MS-PBEl gives the rhombohedral FePd3(11-20) surface (#166) (8.2 Å film) a magnetic moment of 1.1 μB/atom. r²SCAN predicts that the hexagonal RuCoNi2(11-20) surface (#187) (3.8 Å film) has a magnetic moment of 1.3 μB/atom. GGA-PBEsol gives Co4PdNi2 (Cm) a magnetic moment of 1.2 μB/atom. GGA-PBEsol predicts that the cubic DyCd(110) surface (#221) (10.5 Å film) has a magnetic moment of 2.3 μB/atom. HISS gives triclinic Cr3CoTe4Br4 (#1) a magnetic moment of 0.8 μB/atom. GGA-PBEsol gives the tetragonal Mg3MnO4(100) surface (#139) (4.3 Å film) (remark: not the ground state) a magnetic moment of 0.6 μB/atom. MGGAC predicts that tetragonal VGeO4 (#109) has a magnetic moment of 0.2 μB/atom. HSE predicts that the cubic iron(111) surface (#225) (5.9 Å film) (remark: doubtful: the run may have ended in a false, metastable or unconverged electronic or spin state) has a magnetic moment of 2.2 μB/atom. r²SCAN predicts that Rb2ReCl6 (Fm-3m) (remark: not the ground state) has a magnetic moment of 0.3 μB/atom. HSE predicts that cubic MgMnRhPt (#216) has a magnetic moment of 1.2 μB/atom. LDA gives the (100) surface of BaCuCrAs2 (I-4m2) (8.1 Å film) a magnetic moment of 0.6 μB/atom. HSE predicts that a sheet of rhombohedral MnGeTe3 (#148) (2 layers) has a magnetic moment of 0.8 μB/atom. r²SCAN predicts that the (110) surface of V4Fe5Al (P4/mmm) (8.0 Å film) (remark: doubtful) has a magnetic moment of 0.4 μB/atom. HSE predicts that a (0001) film of Sc2Ni6Si (about 11 Å thick (on the ordered crystal's own axes), with Fe for the outermost Ni) has a magnetic moment of 0.8 μB/atom. GGA-PBEsol predicts that the (110) surface of Rh4Co5 (I4/mmm) (10.8 Å film) has a magnetic moment of 1.2 μB/atom. PBEsol+D3 gives monoclinic copper sulfate (#11) (remark: not the ground state) a magnetic moment of 0.2 μB/atom. GGA-PBEsol predicts that the (111) surface of Co6BSn2 (Fm-3m) (12.9 Å film) has a magnetic moment of 0.4 μB/atom. HSE gives a (0001) film of Rh2Pd3 (about 11 Å thick ({111} on the underlying cubic axes), with Co for the outermost Rh) a magnetic moment of 1.0 μB/atom. GGA-PBEsol gives the (010) surface of La2NiPtO6 (P21/c) (5.7 Å film) a magnetic moment of 0.2 μB/atom. r²SCAN+rVV10 gives the (110) surface of Co3Pt2Al (P4/mmm) (7.6 Å film) a magnetic moment of 1.0 μB/atom. mTASK predicts that the cubic ScCoPtGa(110) surface (#216) (8.7 Å film) has a magnetic moment of 0.3 μB/atom. r²SCAN gives the tetragonal Fe5Pt4Pd(110) surface (#123) (5.7 Å film) a magnetic moment of 1.9 μB/atom. GGA-PBEsol gives the alpha-TeVO4(001) surface (#14) (6.0 Å film) a magnetic moment of 0.2 μB/atom. r²SCAN predicts that the tetragonal potassium manganese chloride(101) surface (#127) (8.1 Å film) (remark: not the ground state) has a magnetic moment of 1.0 μB/atom. v2-sregTM gives the tetragonal MnAlSi(001) surface (#129) (11.4 Å film) a magnetic moment of 0.7 μB/atom. GGA-PBEsol gives a (100) film of Ti2Pd2Ag (about 15 Å thick (on the ordered crystal's own axes), with Ni for the outermost Pd) a magnetic moment of 0.1 μB/atom. vdW-DF-cx gives the (100) surface of CsVSe2 (C2/c) (10.5 Å film) a magnetic moment of 0.4 μB/atom. r²SCAN predicts that CoNiCu2 (P3m1) has a magnetic moment of 0.6 μB/atom. vdW-DF gives the rhombohedral Ti2Pd2Sn(0001) surface (#166) (9.5 Å film) a magnetic moment of 0.1 μB/atom. r²SCAN gives cubic Mn4Ru4Rh4Si3Ge (#215) a magnetic moment of 1.0 μB/atom. GGA-PBEsol gives the (11-20) surface of FeIr2Pd (R3m) (6.7 Å film) a magnetic moment of 0.7 μB/atom. r²SCAN gives orthorhombic RuAg6Pd2 (#71) a magnetic moment of 0.3 μB/atom.